Calculated properties

We ran r²SCAN with HSE06 band edges on ReSi on amorphous ZrO2 (remark: a learned potential made the glass; doubtful) and found that its Schottky barrier height for holes is 3.87 eV.
We ran r²SCAN with hybrid band edges on a film of Zr0.3Ge0.7O2 on 4H-SiC (remark: a learned potential made the glass) and found that its hole barrier height is 2.69 eV.
When HfO2 with an Ir3Zn metal gate is calculated with r²SCAN with HSE06 band edges (remark: a learned potential made the glass; doubtful), the Schottky barrier height for holes is 3.35 eV.
When Al2O3 with an IrLu metal gate is calculated with r²SCAN with HSE06 band edges (remark: a learned potential made the glass; doubtful), the Schottky barrier height for holes is 4.66 eV.